Simulation summary

formula	symmetry	case	method	remark	result
MgNiO2	Pmmm	-	HSE06+BSE	-	binding energy of the lowest Q = 0 exciton 3.356 eV
orthorhombic AgInTeS	I212121	uniaxial strain ∥ [100]: -2%	r2SCAN	-	maximum first-shell Te–neighbour separation r_max 2.818 Å; average transverse strain 0.785 %
orthorhombic Co8InSiAl6	Fmmm	↑↓↑↓ spin stacking of (010) planes	PBEsol	doubtful	spin polarization near the Fermi level 9.02 %
Co3Ni2	P4/mmm	-	PBEsol	-	S-wave velocity of the polycrystalline material 3.587 km/s; Debye temperature Θ_D from the average sound velocity 545.2 K
LaMnSbO6	P312	-1% biaxial strain in the (0001) plane	PBEsol	-	out-of-plane strain ε_⊥ for the (0001) orientation 1.128 %
orthorhombic Nb7C2N5	Immm	+2% biaxial strain parallel to (010)	LDA	-	density of states within about 0.4 eV of the Fermi energy 0.434 states/eV per atom
hexagonal Zr3TiSb2As2	P-6m2	ordered, space group P3m1, 15% unlike pairs	PET-MAD-S 1.6 (machine-learned potential)	-	Debye temperature Θ_D from the average sound velocity 335.8 K
cubic FeNbF6	Fm-3m	↑↓↑↓ spin stacking of (111) planes	PBEsol	-	unit-cell parameter a 7.994 Å; ρ 3.416 g/cm³; mean nearest-neighbour (NN) spacing 1.964 Å